[PBEsol on rescaled r2SCAN geometries] nickel monoaluminide in Pm-3m, self-supporting film (orientation (100), thickness 1.29 nm), 9-atomic-layer slab, Al termination on both surfaces, ordered Cl overlayer adsorbed on the upper one at a coverage of 6.1 atoms/nm², 300 K, current ∥ [010] (remark: not checked against measurements): ballistic conductance per width (Fermi level shifted by -0.2 eV) = 15.1 G₀/nm, ballistic conductance per width (Fermi level shifted by -0.1 eV) = 13.9 G₀/nm, ballistic conductance per width (Fermi level shifted by +0.1 eV) = 15.2 G₀/nm, ballistic conductance per width (Fermi level shifted by +0.2 eV) = 14.4 G₀/nm
[PBEsol on rescaled r2SCAN geometries] RhAl in Pm-3m, free-standing 1.05 nm thick (110) film, 5 atomic layers, with 8 O atoms/nm² adsorbed in an ordered layer on the top face, 300 K, current along [001] (remark: not checked against measurements): ballistic conductance per width (Fermi level shifted by -0.2 eV) = 9.01 G₀/nm, ballistic conductance per width (Fermi level shifted by -0.1 eV) = 9.33 G₀/nm, ballistic conductance per width (Fermi level shifted by +0.1 eV) = 8.29 G₀/nm, ballistic conductance per width (Fermi level shifted by +0.2 eV) = 8.39 G₀/nm